First-principles data

r2SCAN+rVV10 with HSE06 band edges gives the TaN(10-10) (P-6m2)/AlAs(110) (F-43m) contact (remark: this method failed a lab check: a barrier's change between two metals on one substrate) an electron barrier of 0.931 eV and a hole barrier of 1.05 eV.

r2SCAN+rVV10 with HSE06 band edges predicts that the Ti(0001) (P63/mmc)/Cu3NbS4(110) (P-43m) contact (remark: this method failed a lab check: a barrier's change between two metals on one substrate) has an electron barrier of 0.637 eV and a hole barrier of 1.94 eV.

r2SCAN with hybrid band edges gives amorphous Si0.8La0.2O1.38N0.35 on 4H-SiC (remark: a learned potential made the glass; this method failed a lab check: barrier for electrons) an electron barrier of 2.15 eV.

r2SCAN with HSE06 band edges gives WSi2 on BeTe(110) (remark: this method failed a lab check: a barrier's change between two contacts on one III–V crystal; this method failed a lab check: a barrier's change between two nitrides or other such compounds on Si or Ge) an electron barrier of 1.75 eV and a hole barrier of 0.657 eV.